compound; space group; system; method; result
AlBN2; #156; (11-20) surface plane, d_slab = 10.0 Å; HSE06@PBE; calculated smallest direct gap 3.803 eV
MgZnO2; #123; (110) surface plane, d_slab = 17.0 Å; PBEsol; ionization potential 4.6 eV
4H-SiC; P63mc; (10-10) surface, 8.0 Å film, hydrogen-capped; LDA; ionization potential 5.1 eV
CdCl2; #115; In incorporated on the Cd sublattice, site fraction 1/8; PBE+D3(BJ); "net spin moment of the cell 0.926 μB; largest spin moment on one atom 0.218 μB"